DFT results

With transition-state theory on rev-vdW-DF2//r²SCAN+rVV10 (no better than guessing on published processes), we obtain for the initial uptake of Mo(CO)6 after the inhibitor iodoethane (100 Pa; a full layer wherever it stays) on bare W(110) versus amorphous Si3N4 with 4.3 NH2 and 4.3 NH per nm² (precursor at 10 Pa) (remark: this method missed its lab check on sticking probabilities; first steps on ideal surfaces, not a film's selectivity; one patch of a glass that a learned potential made; the slab has a lower form; this approach missed its lab check on selectivity; uptake on W(110) is rough) a log10 of the uptake rate on W(110) over that on Si3N4 (150 °C) of 2.7 and a log10 of the uptake rate on W(110) over that on Si3N4 (250 °C) of 1.3.